Computed values

trigonal PbVNSb [P3m1] was studied in PBE, where its density of states within about 0.2 eV of the Fermi energy equals 0.568 states/eV per atom, its ⟨v_F⟩ equals 5.954 10⁵ m/s, its DOS spin polarization near E_F equals 21.33 % and its highest spin magnetic moment among all atomic sites equals 1.272 μ_B.
Within LDA, NiAs-type NiTe (uniaxial [0001] strain of -2%) is found to have a density of states within about 0.2 eV of the Fermi energy of 0.600 states/eV per atom, a strain energy of 2.994 meV atom⁻¹ and an axial stress under uniaxial loading (tensile positive) of -2.758 GPa.
tetragonal FeNiO₂ [P4/mmm] (ε_biax = -2.25% in the (001) plane, all other strains zero) was studied in PBEsol, where its density of states within about 0.2 eV of the Fermi energy equals 1.024 states/eV per atom, its ⟨v_F⟩ equals 2.088 10⁵ m/s, its DOS spin polarization near E_F equals -47.66 %, its highest spin magnetic moment among all atomic sites equals 3.682 μ_B, its strain energy equals 13.64 meV atom⁻¹ and its average in-plane stress (tensile positive) equals -10.57 GPa.
Within r2SCAN, orthorhombic ordered Ta₀.₅Nb₀.₅VN₂ [Pmm2] (ε_biax = +3% in the (001) plane, all other strains zero) (remark: doubtful) is found to have a density of states within about 0.2 eV of the Fermi energy of 0.078 states/eV per atom.